{"compound": "CaZn2Si2", "space_group": "I4/mmm, No. 139", "method": "r2SCAN+SOC", "cell volume per atom [Å3/atom]": 17.9}
{"compound": "TiCu3", "space_group": "Fm-3m, No. 225", "method": "LDA", "D(E) averaged from about 0.2 eV below to about 0.2 eV above EF [states/eV per atom]": 0.729, "average electron speed at the Fermi level [10⁵ m/s]": 3.356}